Computed values

We ran rev-vdW-DF2 on an ordered monolayer of the thiol C4H10S (R-SH → RS* + ½ H2, R = butyl) on unmodified tungsten (110) (grafting density 3.54 molecules/nm², 1 per simulation cell) (remark: this kind of calculation missed its lab check) and found that its monolayer thickness d between the uppermost atoms of the uncoated substrate and of the molecules, neglecting H is 5.2 Å.

When an ordered monolayer of the carboxylic acid C5H10O2 (R-COOH → RCOO* + ½ H2, R = butyl) on unmodified copper (100) (grafting density 5.26 molecules/nm², 2 per simulation cell) is calculated with rev-vdW-DF2 (remark: this kind of calculation missed its lab check), the monolayer thickness d between the uppermost atoms of the uncoated substrate and of the molecules, neglecting H is 6.7 Å.

We ran rev-vdW-DF2 on an ordered monolayer of the thiol C12H23F3S (R-SH → RS* + ½ H2, R = 12,12,12-trifluorododecyl) on bare Co(0001) (3.81 molecules per nm², 1 per cell) (remark: this kind of calculation missed its lab check) and found that its monolayer thickness d between the uppermost atoms of the uncoated substrate and of the molecules, neglecting H is 13.7 Å.

When an ordered monolayer of the alcohol C8H18O (R-OH → RO* + ½ H2, R = octyl) on bare Ru(0001) (5.29 molecules per nm², 1 per cell) is calculated with rev-vdW-DF2 (remark: this kind of calculation missed its lab check), the monolayer thickness d between the uppermost atoms of the uncoated substrate and of the molecules, neglecting H is 10.8 Å.

We ran rev-vdW-DF2 on an ordered monolayer of the carboxylic acid C3H6O2 (R-COOH → RCOO* + ½ H2, R = ethyl) on unmodified molybdenum (110) (grafting density 4.77 molecules/nm², 1 per simulation cell) (remark: this kind of calculation missed its lab check; a carboxylate has bent over, and binds through its carbon too) and found that its monolayer thickness d between the uppermost atoms of the uncoated substrate and of the molecules, neglecting H is 3.8 Å.

We ran rev-vdW-DF2 on an ordered monolayer of the sulfonic acid C12H26O3S (R-SO3H → RSO3* + H*, R = dodecyl, H* on a surface anion) on clean anatase TiO<sub>2</sub>(101) surface (grafting density 5.17 molecules/nm², 2 per simulation cell) (remark: this kind of calculation missed its lab check) and found that its monolayer thickness d between the uppermost atoms of the uncoated substrate and of the molecules, neglecting H is 16.6 Å.

We ran rev-vdW-DF2 on an ordered monolayer of the thiol C12H26S (R-SH → RS* + ½ H2, R = dodecyl) on unmodified TiN (100) surface (grafting density 3.74 molecules/nm², 1 per simulation cell) (remark: this kind of calculation missed its lab check) and found that its monolayer thickness d between the uppermost atoms of the uncoated substrate and of the molecules, neglecting H is 11.4 Å.

When an ordered monolayer of the thiol C18H38S (R-SH → RS* + H*, R = octadecyl, H* on a surface anion) on unmodified HfO<sub>2</sub>(-111) in the monoclinic phase (grafting density 4.58 molecules/nm², 2 per simulation cell) is calculated with rev-vdW-DF2 (remark: this kind of calculation missed its lab check; protons moved, so the layer isn't quite the equation's product), the monolayer thickness d between the uppermost atoms of the uncoated substrate and of the molecules, neglecting H is 18.9 Å.